| crystal | case | functional | remark | 0 K thermochemical limit for the reaction [eV] |
|---|---|---|---|---|
| reaction BBr2(g) + e⁻ → BBr⁺(g) + Br(g) + 2e⁻ | - | PBE0-D3(BJ)//ωB97X-D3(BJ) | not checked against measurements | 12.55 |
| gas-phase dissociative ionization e⁻ + SiMe2(SH) → SiMe(SH) + CH3⁺ + 2 e⁻ | - | PBE0-D3(BJ)//ωB97X-D3(BJ) | not checked against measurements | 12.33 |
| gas-phase electron-impact ion-pair formation InOI + e⁻ → InO⁺ (weakly bound complex) + I⁻ + e⁻ | - | r2SCAN-D4//ωB97X-D3(BJ) | not checked against measurements | 8.44 |
| the gas-phase dissociative ionization e⁻ + Mo(NtBu)(OH) → Mo(NtBu)⁺ + OH + 2 e⁻ | - | r2SCAN-D4//ωB97X-D3(BJ) | not checked against measurements | 10.92 |
| the gas-phase dissociative ionization e⁻ + HfCpBr3 → HfCpBr2 + Br⁺ + 2 e⁻ | - | ωB97M-V//ωB97X-D3(BJ) | not checked against measurements | 15.98 |
| the gas-phase dissociative ionization e⁻ + CHFBr → CFBr + H⁺ + 2 e⁻ | - | r2SCAN-D4//ωB97X-D3(BJ) | not checked against measurements | 17.00 |
| reaction C2H3Cl(g) + e⁻ → C2H3⁺(g) + Cl(g) + 2e⁻ | parent molecule: chloroethylene | PBE0-D3(BJ)//ωB97X-D3(BJ) | - | 12.73 |
| gas-phase dissociative electron attachment e⁻ + GeMe2(vinyl) → GeMe2 + C2H3⁻ | - | CCSD(T)//ωB97X-D3(BJ) | not checked against measurements; a structure keeps a stray imaginary mode | 1.81 |
| gas-phase dissociative electron attachment e⁻ + MoCl5(NHMe) → MoCl4(NHMe)⁻ + Cl | - | ωB97M-V//ωB97X-D3(BJ) | not checked against measurements; far from the other functionals | -2.86 |
| the gas-phase dissociative electron attachment e⁻ + IrO4 → IrO3⁻ + O | - | ωB97M-V//ωB97X-D3(BJ) | not checked against measurements; unsure, as CCSD(T) disagrees | -1.36 |
| electron-impact ion-pair formation from gas-phase (CF3)2CO yielding CF3CO⁺ and CF3⁻ | parent molecule: hexafluoroacetone | CCSD(T)//ωB97X-D3(BJ) | not checked against measurements | 10.32 |
| the gas-phase dissociative ionization e⁻ + NbEtCl4 → NbEtCl3 + Cl⁺ + 2 e⁻ | - | PBE0-D3(BJ)//ωB97X-D3(BJ) | not checked against measurements | 16.15 |
| the gas-phase dissociative ionization e⁻ + nPrOH → CH3CH2CH2O + H⁺ + 2 e⁻ | parent molecule: 1-propanol | CCSD(T)//ωB97X-D3(BJ) | - | 18.04 |
| gas-phase ion-pair formation e⁻ + Zn(MeCp)2 → Zn(MeCp)⁺ + MeCp⁻ + e⁻ | - | ωB97M-V//ωB97X-D3(BJ) | not checked against measurements | 8.24 |
| gas-phase dissociative electron attachment e⁻ + WOF4(OMe2) → WOF4⁻ + Me2O | - | PBE0-D3(BJ)//ωB97X-D3(BJ) | not checked against measurements | -1.48 |
| electron-induced dipolar dissociation of gaseous PtI4 into I⁻ and rearranged PtI3⁺ | - | r2SCAN-D4//ωB97X-D3(BJ) | not checked against measurements; a ground state's spin is unsure | 7.09 |
| process WOF4(g) + e⁻ → WOF3(g) + F⁺(g) + 2e⁻ | - | r2SCAN-D4//ωB97X-D3(BJ) | not checked against measurements | 23.27 |
| Cl-loss channel forming TaOCl2⁻ in DEA to gaseous TaOCl3 | - | CCSD(T)//ωB97X-D3(BJ) | not checked against measurements | 2.82 |
| gas-phase dissociative electron attachment e⁻ + ZnMe(NEt2) → Zn(NEt2) + CH3⁻ | - | ωB97M-V//ωB97X-D3(BJ) | not checked against measurements | 3.26 |
| electron-induced dipolar dissociation of gaseous ReBr2 into Br⁻ and ReBr⁺ | - | ωB97M-V//ωB97X-D3(BJ) | not checked against measurements | 8.42 |
| gas-phase negative ion formation via e⁻ + SbF2Cl → SbFCl + F⁻ | - | r2SCAN-D4//ωB97X-D3(BJ) | not checked against measurements | 1.52 |
| O-loss channel forming N(OH)⁻ in DEA to gaseous HONO | parent molecule: nitrous acid | ωB97M-V//ωB97X-D3(BJ) | not checked against measurements | 5.65 |
| gas-phase ion-pair formation e⁻ + GaMe(OMe)2 → GaMe(OMe)⁺ + OCH3⁻ + e⁻ | - | PBE0-D3(BJ)//ωB97X-D3(BJ) | not checked against measurements | 8.85 |
| electron-induced dipolar dissociation of gaseous SiH4 into H⁻ and SiH3⁺ | - | CCSD(T)//ωB97X-D3(BJ) | not checked against measurements | 11.27 |